PET-OMat-S (machine-learned potential) gives monoclinic wolframite-type WCuO<sub>4</sub> (space group P2/c) ((010)-plane biaxial strain: +2%) (remark: not the ground state) an energy relative to the unstrained cell of 5.000 meV/atom and a mean in-plane stress, positive in tension of 3.423 GPa.

hybrid DFT (HSE06) predicts that K3InI4 (space group I4/mmm) (+3% uniaxial strain along [100]) has a computed smallest direct gap of 2.932 eV.

hybrid DFT (HSE06) gives Cd4Pt2InAl (space group P-6m2) a bulk modulus of 105 GPa.

DFT (r2SCAN) gives CuAuY<sub>2</sub> (space group P4/mmm) a volume of 22.0 Å³/atom.

DFT (r2SCAN) gives SnAlAgS<sub>4</sub> (space group I-4) ((001)-plane biaxial strain: +0.8%) a volume of 24.3 Å³/atom.

HSE12+SOC gives TiSi (space group P4/mmm) a volume of 14.2 Å³/atom.

PET-OMAD-S (machine-learned potential) gives IrCd2 (space group Fm-3m) a shear modulus (Hill average) of 17.85 GPa, a Young's modulus (Hill average) of 50.87 GPa, an elastic constant C11 of 135.4 GPa, an elastic constant C12 of 102.0 GPa, an elastic constant C44 of 18.63 GPa and a Poisson's ratio (Hill average) of 0.425.

DFT (r2SCAN) gives In<sub>4</sub>AuPd (space group P4/mmm) a resistivity at 300 K of 6.8 μΩ cm.

BLYP gives PtV<sub>5</sub> (space group P-1) a computed band gap of 0.00 eV.

DFT-PBEsol predicts that BaP2O6 (space group P-31m) has an elastic constant C33 of 228.7 GPa, an elastic constant C44 of 48.28 GPa, a Poisson's ratio (Hill average) of 0.273, a longitudinal speed of sound in a polycrystal of 7.323 km/s, a transverse speed of sound in a polycrystal of 4.094 km/s and an elastic Debye temperature of 597.2 K.

DFT-PBEsol predicts that SnPbCdS<sub>3</sub> (space group Pmn2<sub>1</sub>) has a formation energy of -0.52 eV/atom.

DFT (r2SCAN) predicts that Pd<sub>2</sub>Zr<sub>3</sub>Hf (space group P4mm) has a formation energy of -0.51 eV/atom.

PET-MAD-S 1.6 (machine-learned potential) gives PbCs<sub>2</sub>Cl<sub>4</sub>Br<sub>2</sub> (space group I4/mmm) a shear modulus (Hill average) of 6.26 GPa, a Young's modulus (Hill average) of 15.96 GPa, an elastic constant C11 of 19.30 GPa, an elastic constant C12 of 5.88 GPa, an elastic constant C13 of 9.41 GPa and an elastic constant C33 of 17.97 GPa.

hybrid DFT (HSE06) predicts that NiCaSe<sub>2</sub> (space group Cmcm) has a formation energy of -1.16 eV/atom.

DFT (r2SCAN) gives Pb<sub>4</sub>GeSn<sub>3</sub> (space group P2) a density of 7.081 g/cm³, a mean distance to the nearest neighbour of 2.807 Å, a lattice constant a of 6.625 Å, a lattice constant b of 6.659 Å, a lattice constant c of 6.685 Å and a β of the conventional cell of 90.31 °.

PBEsol+DMFT gives Ruddlesden-Popper Fe<sub>2</sub>Sr<sub>3</sub>O<sub>6</sub> ([001]–[110] shear strain: +3%) (remark: not the ground state) a largest lasting moment of a d shell in the paramagnet of 4.626 μB and a largest instantaneous moment of a d shell of 4.661 μB.

HISS gives cuprostibite (Cu<sub>2</sub>Sb) a density of states within about 0.2 eV of the Fermi level of 0.232 states/eV per atom.

DFT (r2SCAN) gives NbZrHf<sub>2</sub>N<sub>4</sub> (space group P3m1) a formation energy of -1.71 eV/atom.

DFT-PBEsol predicts that K<sub>2</sub>O (space group P4<sub>2</sub>/mnm) (remark: doubtful) has a static dielectric constant of 11.2. As measured, K2O (Fm-3m) has a static permittivity of 16 (at 450 MHz).

WC gives SnCu<sub>2</sub>Zr (space group P6<sub>3</sub>/mmc) (remark: doubtful: it includes the strain energy of another functional's geometry) a formation energy of -0.34 eV/atom.

HISS predicts that Ge<sub>5</sub>S<sub>4</sub>Te (space group I-4m2) (remark: doubtful: it relaxed to a cell whose proportions differ from the given one's by over 8%) has a density of states within about 0.2 eV of the Fermi level of 0.282 states/eV per atom.

DFT (r2SCAN) gives SnMgPb<sub>2</sub>Se<sub>4</sub> (space group P2/m) (uniaxially strained by +1.5% along [010]) a longest distance from Se to its first shell of neighbours of 3.143 Å and a mean transverse strain of -0.439 %.

DFT (r2SCAN) predicts that Ni<sub>4</sub>Cr (space group I4/m) (remark: doubtful: a missing or small moment may come from starting with too little spin, or none) has a density of 9.082 g/cm³, a mean distance to the nearest neighbour of 2.438 Å, a lattice constant a of 5.521 Å, a lattice constant c of 3.441 Å and a mean distance from Ni to its 12 nearest neighbours of 2.458 Å.

DFT-PBEsol predicts that InGa2N3 (space group Imm2) (+2% biaxial strain in the (100) plane) has an energy relative to the unstrained cell of 10.12 meV/atom and a mean in-plane stress, positive in tension of 6.778 GPa.